Calculated properties

[HISS] nitrogen dangling bond with three Ga neighbours plus an added H atom, near the interface of Si3N4 grown on the polar faces of GaN, in the GaN, 1.1 Å away from interface 2 with Si3N4, nitrogen face (000-1) (remark: one site in one model; a lower structure may be missing; not checked against measurements): E_bind of H (isolated-atom reference, positive = stable against loss of the atom), same charge 0 with and without the atom = 4.93 eV, energy released on binding a free H atom when EF lies at the top of the GaN valence band = 4.93 eV, E_bind(H) (isolated-atom reference, exothermic positive, EF at midgap of GaN) = 4.72 eV, binding energy with respect to free atomic hydrogen for a Fermi level at the GaN conduction-band edge (positive means favourable) = 2.69 eV
[HISS] P_C + H near the SiO2/4H-SiC interface on the (11-20) face, 2.1 Å deep in the 4H-SiC, measured from interface 1 (remark: one site in one model; its depth differs with its charge; not checked against measurements): E_bind of H (isolated-atom reference, positive = stable against loss of the atom), same charge +1 with and without the atom = 2.11 eV